Calculated properties

[HSE06] indium gallium zinc oxide InGaZnO4 (P2/m), Rh_Ga defect, Ga and Zn ordered in rows, charge +1, spin 1/2, about Cs symmetry, nucleus: O with 1 Rh at 1.86 Å and 2 Zn at 2.06 Å, 1.86 Å from the atom with the most spin: principal ¹⁷O hyperfine value (smallest in size) = 6.05 MHz, principal ¹⁷O hyperfine value (middle in size) = 14.9 MHz, principal ¹⁷O hyperfine value (largest in size) = -53.8 MHz, core-polarization part of the isotropic ¹⁷O hyperfine coupling = 15.3 MHz
[HSE06] alpha-quartz SiO2, P_Si-B_Si, charge +1, spin 1/2, about C1 symmetry, nucleus: O with 2 Si at 1.61 to 1.62 Å, 4.47 Å from the atom with the most spin: principal ¹⁷O hyperfine value (smallest in size) = -0.81 MHz, principal ¹⁷O hyperfine value (middle in size) = -1.00 MHz, principal ¹⁷O hyperfine value (largest in size) = -13.0 MHz, core-polarization part of the isotropic ¹⁷O hyperfine coupling = 3.17 MHz
[HSE06] monoclinic HfO2 (P21/c), Cr on Hf's site, charge +2, spin 1, about C1 symmetry, nucleus: O with 3 Hf at 2.17 to 2.41 Å and 1 Cr at 2.18 Å, 2.18 Å from the atom with the most spin (remark: a lower, rearranged state exists): principal ¹⁷O hyperfine value (smallest in size) = -1.04 MHz, principal ¹⁷O hyperfine value (middle in size) = 2.81 MHz, principal ¹⁷O hyperfine value (largest in size) = -12.9 MHz, core-polarization part of the isotropic ¹⁷O hyperfine coupling = 2.88 MHz
[HSE06] ordered Hf0.5Zr0.5O2 (Pc), Ga_Hf defect, polar orthorhombic phase, Hf and Zr in alternate (001) planes, charge +1, spin 1, about C1 symmetry, nucleus: O with 2 Hf at 2.09 to 2.19 Å, 1 Zr at 2.24 Å and 1 O at 2.26 Å, 5.03 Å from the atom with the most spin (remark: a lower, rearranged state exists): principal ¹⁷O hyperfine value (smallest in size) = 0.24 MHz, principal ¹⁷O hyperfine value (middle in size) = 0.88 MHz, principal ¹⁷O hyperfine value (largest in size) = -90.6 MHz, core-polarization part of the isotropic ¹⁷O hyperfine coupling = 26.1 MHz
[HSE06] bixbyite In2O3 (Ia-3), V_O-V_In, charge 0, spin 1/2, on the In site with 6 O at a mean 2.19 Å, about C1 symmetry, nucleus: O with 4 In at 2.18 to 2.24 Å, 2.66 Å from the atom with the most spin (remark: this charge is never the stable one): principal ¹⁷O hyperfine value (smallest in size) = -1.11 MHz, principal ¹⁷O hyperfine value (middle in size) = -1.49 MHz, principal ¹⁷O hyperfine value (largest in size) = -33.6 MHz, core-polarization part of the isotropic ¹⁷O hyperfine coupling = 9.01 MHz
[HSE06] argutite (GeO2), V_Ge defect, charge -1, spin 1/2, about Cs symmetry, nucleus: O with 1 O at 1.33 Å and 2 Ge at 1.93 to 2.03 Å, 1.33 Å from the atom with the most spin (remark: the state is in doubt): principal ¹⁷O hyperfine value (smallest in size) = 8.99 MHz, principal ¹⁷O hyperfine value (middle in size) = 14.0 MHz, principal ¹⁷O hyperfine value (largest in size) = -79.8 MHz, core-polarization part of the isotropic ¹⁷O hyperfine coupling = 23.0 MHz
[HSE06] θ-Al2O3 (C2/m), V_Al defect, charge +2, spin 3/2, on the Al site with 4 O at a mean 1.77 Å, about C1 symmetry, nucleus: O with 1 O at 1.32 Å and 2 Al at 1.92 to 2.10 Å, 5.35 Å from the atom with the most spin (remark: a lower, rearranged state exists; the state is in doubt; the ground state is unsure): principal ¹⁷O hyperfine value (smallest in size) = 7.52 MHz, principal ¹⁷O hyperfine value (middle in size) = 8.90 MHz, principal ¹⁷O hyperfine value (largest in size) = -48.8 MHz, core-polarization part of the isotropic ¹⁷O hyperfine coupling = 15.2 MHz
[HSE06] wurtzite ZnO (P63mc), Pt_Zn defect, charge +2, spin 1, about C3v symmetry, nucleus: O with 1 Pt at 2.03 Å and 3 Zn at 2.05 Å, 2.03 Å from the atom with the most spin (remark: the ground state is unsure): principal ¹⁷O hyperfine value (smallest in size) = 0.94 MHz, principal ¹⁷O hyperfine value (middle in size) = -3.46 MHz, principal ¹⁷O hyperfine value (largest in size) = -3.46 MHz, core-polarization part of the isotropic ¹⁷O hyperfine coupling = 0.92 MHz
[HSE06] HfSiO4 (I41/amd), N_O defect, charge 0, spin 1/2, about Cs symmetry, nucleus: O with 1 Si at 1.63 Å and 2 Hf at 2.11 to 2.28 Å, 2.82 Å from the atom with the most spin, mean of 2 alike: principal ¹⁷O hyperfine value (smallest in size) = -4.19 MHz, principal ¹⁷O hyperfine value (middle in size) = -4.31 MHz, principal ¹⁷O hyperfine value (largest in size) = -15.5 MHz, core-polarization part of the isotropic ¹⁷O hyperfine coupling = 2.78 MHz
[HSE06] monoclinic ZrO2 (P21/c), As_Zr defect, charge 0, spin 1/2, about C1 symmetry, nucleus: O with 1 As at 1.79 Å and 2 Zr at 2.14 to 2.16 Å, 1.79 Å from the atom with the most spin (remark: this charge is never the stable one): principal ¹⁷O hyperfine value (smallest in size) = 6.00 MHz, principal ¹⁷O hyperfine value (middle in size) = 6.52 MHz, principal ¹⁷O hyperfine value (largest in size) = -14.8 MHz, core-polarization part of the isotropic ¹⁷O hyperfine coupling = 5.27 MHz
[HSE06] Si2N2O (Cmc21), V_Si-V_N, charge +1, spin 1, about C1 symmetry, nucleus: O with 2 Si at 1.62 to 1.63 Å, 2.62 Å from the atom with the most spin: principal ¹⁷O hyperfine value (smallest in size) = 0.32 MHz, principal ¹⁷O hyperfine value (middle in size) = 0.40 MHz, principal ¹⁷O hyperfine value (largest in size) = -11.0 MHz, core-polarization part of the isotropic ¹⁷O hyperfine coupling = 3.01 MHz
[HSE06] rocksalt MgO, P_O defect, charge +1, spin 1, about D3d symmetry, nucleus: O with 6 Mg at 2.08 to 2.10 Å, 5.95 Å from the atom with the most spin, mean of 6 alike: principal ¹⁷O hyperfine value (smallest in size) = -0.06 MHz, principal ¹⁷O hyperfine value (middle in size) = -0.09 MHz, principal ¹⁷O hyperfine value (largest in size) = -1.00 MHz, core-polarization part of the isotropic ¹⁷O hyperfine coupling = 0.21 MHz